Computed values

We ran r²SCAN+rVV10//rev-vdW-DF2 on the decomposition of surface-bound CHC to surface-bound C2 and hydrogen adatom on Ir(100) (remark: the same calculation in rev-vdW-DF2 missed its lab check) and found that its transition-state energy relative to the adsorbed reactant is 1.37 eV.

We ran transition-state theory with Eckart tunneling on PBE0-D3(BJ)//ωB97X-D3(BJ) on Ta(CH3O)5 + HCl → Ta(CH3O)4Cl + CH3OH (gas-phase protonolysis) (remark: the same calculation in ωB97M-V missed its lab check on rates; overstated, as the saddle lies below the reactants) and found that its log₁₀ of the second-order rate constant (cm³ molecule⁻¹ s⁻¹) in the infinite-pressure limit at 100 °C is -9.7, its log₁₀ of the second-order rate constant (cm³ molecule⁻¹ s⁻¹) in the infinite-pressure limit at 200 °C is -10.3, its log₁₀ of the second-order rate constant (cm³ molecule⁻¹ s⁻¹) in the infinite-pressure limit at 300 °C is -10.9 and its log₁₀ of the second-order rate constant (cm³ molecule⁻¹ s⁻¹) in the infinite-pressure limit at 400 °C is -11.3.

We ran harmonic transition-state theory on RPBE//rev-vdW-DF2 on the reaction Rh(acac)(cod)* → Rh(cod)* + acac* on Rh(100) (acac: acetylacetonate, cod: 1,5-cyclooctadiene) and found that its log10(k_f/s⁻¹) at 200 °C is 13.0, its log10(k_f/s⁻¹) at 300 °C is 13.1, its log10(k_f/s⁻¹) at 400 °C is 13.1, its 300 °C reverse rate constant per site at unit coverages, log10(k/s⁻¹) is 4.8 and its log10 of the reactive sticking coefficient at 300 °C is -6.4.

We ran G0W0@ωB97X-D3(BJ)//ωB97X-D3(BJ) on gaseous SiCl2(NCMe) (name: (acetonitrile)dichlorosilicon) and found that its ionisation energy of occupied level 7, counted from the highest, degenerate levels grouped is 14.4 eV, its ionisation energy of occupied level 8, counted from the highest, degenerate levels grouped is 14.5 eV, its ionisation energy of occupied level 9, counted from the highest, degenerate levels grouped is 17.5 eV, its ionisation energy of occupied level 10, counted from the highest, degenerate levels grouped is 17.8 eV and its ionisation energy of occupied level 11, counted from the highest, degenerate levels grouped is 19.1 eV.

When Li(Zn)-In(Zn) in cubic ZnSe (charge 0, Cs symmetry, local vibrational mode: the 2nd highest of 3) is calculated with RPBE at r²SCAN's lattice, the harmonic vibrational frequency (64-site supercell, single k-point) is 437 cm^-1.

We ran r²SCAN+rVV10 on Lu-substituted polar orthorhombic Hf0.5Zr0.5O2 with Lu on 6.25% of cation sites and 1.56% of the O sites vacant to compensate it (clamped to the polar phase's (001) plane at 0% biaxial strain, in its own lowest orientation, one quasi-random Hf15Zr15Lu2O63 cell) and found that its V per cation is 33.75 Å3 and its average in-plane normal stress, (σ_1 + σ_2)/2, tension positive is 0.0 GPa.

When Ga on Si's site in β-Si3N4 (P63/m) (neutral, 1 unpaired electron, 1e20 defects/cm³, averaged over directions) is calculated with HSE06 (partly with r²SCAN force constants) + T-matrix and Boltzmann transport (remark: the same calculation in r2SCAN missed its lab check; leaves out scattering by the defect's spin or reorientation; may not be converged in the phonon mesh; this method makes the pure crystal's conductivity far too high), the k_L (T = 200 K) is 115 W/m·K, the k_L (T = 400 K) is 63.8 W/m·K and the k_L (T = 600 K) is 46.3 W/m·K.

When Ge–Ge scission by F⁻ in aqueous media (germanium modeled as the Ge(GeH3)(OH)F–GeH3 cluster) (3 further explicit waters, etchant at 1 mol/L, associative path) is calculated with LC-ωPBE-D3(BJ)/SMD//B3LYP-D4 (remark: this method missed its lab check; the change with temperature is unreliable; ωB97M-V's barriers for Ge and SiGe are far above those from measured etch rates), the log10 of the per-bond transition state theory rate in s⁻¹ at 80 °C in 1 M etchant is -10.8.